With r²SCAN on HSE06 geometries, we obtain for the H<sub>i</sub>-Y<sub>Al</sub> complex in wurtzite AlN (charge 0, spin 1/2, about Cs symmetry, nucleus: N with 4 Al at 1.89 to 1.93 Å and 1 H at 2.04 Å, 2.04 Å from the atom with the most spin, mean of 2 alike) (remark: this charge is never the stable one; in a test radical the isotropic part was over 25% off the all-electron value) an a<sub>iso</sub>(¹⁴N) of 18.2 MHz and a dipolar hyperfine coupling T of ¹⁴N (A∥ = A<sub>iso</sub> + 2T) of 4.94 MHz.